- AsTeI (No. 156): r2SCAN+D4 holes' least distance to the next band, among the states near their edge 0.59 eV, hole mass in the lightest direction 0.52 mₑ, hole mass in the heaviest direction 1.05 mₑ, holes' distance to the next band at their edge 0.72 eV, mean electron mass within the layers 0.51 mₑ
- GaSCl (No. 58): r2SCAN+D4 holes' least distance to the next band, among the states near their edge 0.00 eV, hole mass in the lightest direction 1.08 mₑ, hole mass in the heaviest direction 12.09 mₑ, holes' distance to the next band at their edge 0.01 eV, mean hole mass within the layers 1.65 mₑ, distance from the electrons' edge to the other spin's 0.00 eV